crystal, space group, system, method, remark, surface energy [J/m²]
Gd5Si2BO13, Pm, (11-1) surface, r²SCAN, -, 1.45
AgB4C16N16Zn(1 0 -1) surface, "C2/m, No. 12", -, r2SCAN+rVV10, -, 0.22
ordered Pd2Ge0.5Si0.5(1 1 4) surface, "Pnma, No. 62", -, r²SCAN, -, 1.37
Ge2Sc5Te2(1 0 0) surface, "Cmce, No. 64", -, GGA-PBEsol, -, 0.58
Cr2GeO6(2 1 0) surface, "P42/mnm, No. 136", -, r²SCAN, -, 1.23
Ba6S8Zr(2 1 0) surface, "Fm-3m, No. 225", -, r2SCAN+rVV10, -, 0.65
alpha-chromium(III) oxide(0001) surface, -, -, r²SCAN, -, 1.87
Mg2Nb5O9(1 1 2) surface, "P4/mmm, No. 123", -, r²SCAN, perhaps lowered by a distortion, 0.52
Ni4Pb3Si, P21/m, "(001) surface, no spin", r²SCAN, -, 0.40
Mg7Si8O22(O2), C2/m, (010) surface, r²SCAN, perhaps lowered by a distortion, 1.10
CaCu4P2, P42/mnm, (201) surface, r²SCAN, -, 1.11
O6Ra4Zr(10-10) surface, "R-3c, No. 167", -, r²SCAN, -, 0.74
CdZn4S5, Cmc21, (010) surface, r²SCAN, -, 0.48
ordered Hg0.25Cd0.75Se(2 1 0) surface, "P-43m, No. 215", -, r2SCAN+rVV10, -, 0.47
BaBi2Nb2O9, Cmc21, (310) surface, r²SCAN, -, 0.95
Ga3N20O56Ru(0 0 1) surface, "C2, No. 5", -, r2SCAN+rVV10, may be polar, 0.32
CdNa2S4Sn(0 0 1) surface, "I-42m, No. 121", -, r2SCAN+rVV10, may be polar, 1.16
BiFO3Zr(1 0 -1) surface, "P-1, No. 2", -, r2SCAN+rVV10, -, 0.78
ZnNi15Si8O32, C2/m, (20-1) surface, r2SCAN+U, -, 1.91
AlO4Sr2(0 0 1) surface, "I4/mmm, No. 139", -, r²SCAN, -, 0.67
rocksalt gallium(III) nitride(3 3 1) surface, -, -, r²SCAN, may be polar, 2.21
Ba2InSe5Sm(0 1 0) surface, "Cmc21, No. 36", -, r2SCAN+rVV10, -, 0.52
ordered BaHf0.5Ti0.5O3(2 1 0) surface, "Fm-3m, No. 225", -, r2SCAN+rVV10, -, 1.57
Sr2Ga2O5, Pbca, (100) surface, r²SCAN, perhaps lowered by a distortion, 1.09
Ac3InS6(1 3 1) surface, "Cmc21, No. 36", -, r2SCAN+rVV10, -, 0.73
AlHfRh2(1 0 2) surface, "I4/mmm, No. 139", -, r²SCAN, -, 2.22
MgMn3NiO8(0001) surface, "R-3m, No. 166", -, r2SCAN+U, may be polar, 1.45
Bi6O36ScY17(1 1 -1) surface, "P1, No. 1", -, r²SCAN, -, 1.08
AgC4N3 (silver tricyanomethanide), "Ima2, No. 46", (0 1 0) slab, r2SCAN+rVV10, -, 0.16
La2MgNi2, P4/mbm, "(100) surface, no spin", r²SCAN, perhaps lowered by a distortion, 0.97
ordered Ta2.5Nb0.5C2(0 0 1) surface, "C2/m, No. 12", -, r²SCAN, -, 3.08
Pb18PdTiO22, I4, (100) surface, r2SCAN+rVV10, -, 0.67